First-principles data

| Crystal | System | Theory | Remark | Energy referenced to the polar Pca21 structure [meV per formula unit] |
|---|---|---|---|---|
| Al-substituted m-phase Hf₀.₅Zr₀.₅O₂ (P21/c) with an Al cation fraction of 6.25% and a compensating O-vacancy fraction of 1.56% | relaxed lattice parameters and positions (zero stress), one Hf₁₅Zr₁₅Al₂O₆₃ SQS, no configurational averaging | r2SCAN | not checked against measurements | -50.0 |
| antipolar Pbca phase of ZrO₂ with In and Nb substituted on 12.5% and 12.5% of the cation sites, respectively | relaxed lattice parameters and positions (zero stress), one Zr₂₄In₄Nb₄O₆₄ SQS, no configurational averaging | LDA | not checked against measurements | -12.3 |
| Ce-doped antipolar orthorhombic Pbca HfO₂ with 12.5% of the cation sites occupied by Ce | relaxed lattice parameters and positions (zero stress), one Hf₂₈Ce₄O₆₄ SQS, no configurational averaging | HSE06 on r2SCAN+rVV10 geometries | not checked against measurements | -3.3 |
| strontium-doped ZrO₂, antipolar orthorhombic phase (Pbca), 9.38% of cation sites doped, 4.69% of oxygen sites vacant as compensation | relaxed lattice parameters and positions (zero stress), one Zr₂₉Sr₃O₆₁ SQS, no configurational averaging | HSE06 on r2SCAN+rVV10 geometries | not checked against measurements | -19.5 |
| lanthanum and fluorine co-doped monoclinic ZrO₂ (P21/c) with cation-site and anion-site dopant fractions of 12.5% and 6.25% respectively | relaxed lattice parameters and positions (zero stress), one Zr₂₈La₄O₆₀F₄ SQS, no configurational averaging | r2SCAN+rVV10 | not checked against measurements | -11.9 |
| Pbcn HfO₂ with Sn on 6.25% of the cation sublattice and 1.56% of the O sublattice vacant, uncompensated | relaxed lattice parameters and positions (zero stress), one Hf₃₀Sn₂O₆₃ SQS, no configurational averaging | HSE06 on r2SCAN+rVV10 geometries | not checked against measurements | -12.5 |
| t-Hf₀.₅Zr₀.₅O₂:Cd (P42/nmc) with 6.25% Cd on the cation sublattice and 3.12% charge-compensating V_O on the O sublattice | relaxed lattice parameters and positions (zero stress), one Hf₁₅Zr₁₅Cd₂O₆₂ SQS, no configurational averaging | HSE06 on r2SCAN+rVV10 geometries | the same calculation in r2SCAN+rVV10 missed its lab check; the tetragonal cell is distorted, and is tetragonal only on average | -5.7 |
| monoclinic (P21/c) HfO2 with B on 12.5% of the cation sites and compensating vacancies on 3.12% of the O sites | stress-free, one quasi-random Hf28B4O62 cell | r2SCAN+rVV10 | not checked against measurements | -61.4 |
| antipolar orthorhombic (Pbca) ZrO2 with Ga on 6.25% of the cation sites and compensating vacancies on 1.56% of the O sites | stress-free, one quasi-random Zr30Ga2O63 cell | PBEsol | not checked against measurements | 4.6 |
| indium-doped Hf₀.₅Zr₀.₅O₂, antipolar orthorhombic phase (Pbca), 18.8% of cation sites doped, 4.69% of oxygen sites vacant as compensation | relaxed lattice parameters and positions (zero stress), one Hf₁₃Zr₁₃In₆O₆₁ SQS, no configurational averaging | LDA | not checked against measurements; the polar phase is strongly distorted; a more distorted form of the stress-free polar phase is lower | -23.4 |
| monoclinic (P21/c) HfO2 with Al on 12.5% of the cation sites and Ta on 12.5% of the cation sites | stress-free, one quasi-random Hf24Al4Ta4O64 cell | r2SCAN+rVV10 | not checked against measurements | -56.0 |
| charge-compensated V-doped monoclinic HfO₂ (P21/c) with V on 12.5% of the metal sites and metal vacancies on 3.12% of the metal sites | relaxed lattice parameters and positions (zero stress), one Hf₂₇V₄O₆₄ SQS, no configurational averaging | HSE06 on r2SCAN+rVV10 geometries | not checked against measurements | -75.4 |